Simulation summary

Within GGA-PBEsol, an interstitial Ca atom in monoclinic zirconia (space group P2_1/c, monoclinic) (in the lowest form on its migration path) (remark: a rival form or path lies close; not checked against measurements) is found to have a relaxation volume at charge +2, Fermi level at the top of the valence band of 14.6 Å³ and a V_rel (q = +2, E_F = CBM) of 16.5 Å³.